DFT results

SiOCl2 (space group P-1); r2SCAN+rVV10 shifted to the HSE06 gap; index of refraction at 589 nm for light polarized 45° from the c-axis 1.58; refractive index at 589 nm in a direction 34° from the b axis 1.58; index of refraction at 589 nm approximately perpendicular to the bc-plane 1.68
Rb2Mo3As3 (space group P-6m2); r2SCAN+rVV10; interband contribution to ε2 at 0.5 eV 7.0; interband contribution to ε2 at 0.75 eV 2.0; interband contribution to ε2 at 1 eV 2.8; interband contribution to ε2 at 1.25 eV 6.1; interband contribution to ε2 at 1.5 eV 7.0; interband contribution to ε2 at 2 eV 11